Calculated properties

r²SCAN run on AlZn2Cu3 (space group Cmmm, #65) finished: net magnetic moment μ = 0.0 μ_B/atom
HSE run on ScAsO3 (space group Pnma, #62), temperature: 300 finished: HSE06 κph(300 K) along the crystallographic c axis from the Peierls–Boltzmann equation = 5.63 W/(m·K)
r²SCAN run on GaAs finished: a-axis lattice thermal conductivity at 300 K (r2SCAN, phonon BTE) = 44.24 W/(m·K), lattice thermal conductivity along the b axis at 300 K (BTE, r2SCAN) = 44.24 W/(m·K), lattice thermal conductivity along [001] at 300 K obtained by solving the BTE with r2SCAN force constants = 44.24 W/(m·K), MFP below which phonons contribute 50% of κ_lat at 300 K (r²SCAN, BTE) = 181.9 nm, average lattice thermal conductivity κL at 300 K without isotope scattering (Boltzmann transport equation, r2SCAN) = 45.28 W/(m·K), 4-phonon to total scattering rate ratio for heat-carrying modes (phonon BTE, r2SCAN, 300 K) = 10.3 %; vs measured: thermal conductivity 0.455 W/(cm K), or 45.5 W/(m K) (300 K, lattice part), thermal conductivity 0.455 W/(cm K)
r²SCAN run on ZrSc3O (space group Cm, #8) finished: middle principal plasma frequency normalised by the highest = 0.88, fraction of incident solar radiation absorbed by a flat surface = 47 %, luminous transmittance in daylight (10 nm film) = 28 %, −ε1/ε2 at 633 nm = 0.00, power reflection coefficient at 633 nm = 50 %, variation of reflectance R with polarisation at 633 nm = 7 points
r²SCAN run on La4Al3O10 (space group I4/mmm) finished: ΔEf = -3.5 eV atom⁻¹
Boltzmann equation in r2SCAN+rVV10 run on IrTe6Cl3 (space group R-3c, #167) finished: ratio of coherence conductivity κc to total lattice thermal conductivity κL at 300 K (BTE with the r2SCAN functional) = 10.00 %, ratio of maximum to minimum directional lattice thermal conductivity at 300 K from the Boltzmann transport equation with the r2SCAN functional = 4.92, lattice thermal conductivity along the least conductive direction at 300 K (BTE, r2SCAN) = 0.63 W/(m·K), average relative linewidth ⟨Γ/ω⟩ at 300 K from the r2SCAN phonon Boltzmann equation = 2.80 %, directionally averaged lattice thermal conductivity κL at 300 K from the r2SCAN phonon BTE = 1.44 W/(m·K)
an optimally tuned hybrid with spin-orbit coupling run on VCu3Se4 (space group P-43m, #215) finished: calculated band gap Eg = 1.8 eV
an optimally tuned hybrid (PBE-based) run on InLiSe2 (space group Pna21, #33) finished: tuned SR EXX fraction = 34.0 %, second central moment of the Wannier function used in the tuning procedure = 2.35 Å²
phonons alone in r2SCAN, at 300 K run on Ga3Pd5 (space group Pbam, #55) finished: electron MFP at 300 K = 6.12 nm, intrinsic (phonon-limited) resistivity ρe-ph at T = 300 K (r²SCAN plus SOC correction, if any) = 34.19 μΩ-cm
r2SCAN+U run on NiGeO3 (space group R3c, #161) finished: shear modulus G = 116 GPa, Young's modulus = 296 GPa
r2SCAN, quasi-harmonic to first order run on ScTaN2 (space group P63/mmc) finished: αV/3 at 300 K (r2SCAN) = 5.4 ppm/°C, r²SCAN mean coefficient of linear thermal expansion (CLTE) between 300 and 1000 K = 6.69 ppm/°C, r2SCAN-calculated mean Grüneisen constant at 300 K = 1.66, isochoric temperature derivative of pressure at 300 K from r2SCAN = 4.63 MPa/K
derived from AMSET without the carriers' screening of phonons (r2SCAN's bands fitted to HSE06's, with spin-orbit coupling), and from the phonons' Boltzmann equation (r2SCAN+rVV10) run on Ni3K2Se4 (space group Fddd, #70) finished: dimensionless figure of merit at 600 K, optimized over hole concentration, with the phonon thermal conductivity scaled from 300 K = 0.71
r²SCAN run on half-Heusler PdMgSb (space group F-43m, #216) finished: volume per atom = 21 Å^3/atom
r²SCAN run on RaRhP (space group P213) finished: ΔEf = -1.0 eV atom⁻¹
r²SCAN run on Sc4ZnAl3 (space group R-3m), (10-10) surface finished: surface energy = 1.5 J m⁻²
r²SCAN run on Al6Fe6Hf(011) surface (space group Immm, #71) finished: surface energy = 2.2 J m⁻²
Meep, on PBEsol run on V3Ti (space group P4/nmm, #129), gap: HSE06, wavelength: 248, period: 100, width: 30, height: 150 finished: WGP extinction ratio at 248 nm = 25.4 dB, 248 nm transmittance as a wire-grid polarizer = 65 %
PBEsol, from the optical spectrum run on YGe2 (space group Cmmm), wavelength: 633, thickness: 10 finished: intraband plasma frequency = 3.60 eV
r2SCAN+rVV10 run on In2Se5(001) surface (space group C2/m, #12) (remark: perhaps lowered by a distortion) finished: surface energy = 0.2 J m⁻²
r2SCAN+rVV10 run on Bi2SrO6(10-11) surface (space group P-31m, #162) finished: surface energy = 0.9 J m⁻²
r²SCAN run on LaBN2 (space group P-1) finished: shear modulus G = 60 GPa, Young's modulus = 156 GPa
r2SCAN's bands fitted to HSE06's (with spin-orbit coupling) run on Na2TiGeO5 (space group P4/nmm) finished: bandgap of the input band structure (HSE06 with SOC) = 5.33 eV
Boltzmann equation in r2SCAN, with Bi's mass set to 74.9 run on BiAc (space group Fm-3m, #225), temperature: 300, mass of: Bi, mass: 74.9 (remark: without scattering by electrons; metallic, and in good metals electrons carry most of the heat; the lattice part leaves out scattering by electrons, so may be too high) finished: lattice thermal conductivity along the c axis at 300 K (BTE, r2SCAN, one element's mass modified) = 9.03 W/(m·K)
r²SCAN run on Pd5SnTe2 (space group Pbam) finished: hyperbolic bandwidth = 0.00 eV, C*ab = 9, L* = 80, CIELAB a* = 2, b* = 9, minimum plasma energy over polarizations = 3.42 eV